an O vacancy with 2 N in place of 2 O beside it near the interface of amorphous SiO2 on amorphous InGaZnO4, 0.3 Å into the amorphous SiO2 from interface 1 by DFT-HSE06 (remark: one site in one model; a metastable level; this method missed its lab check) => transition level above valence band of amorphous InGaZnO4 (-1/-2) 2.55 eV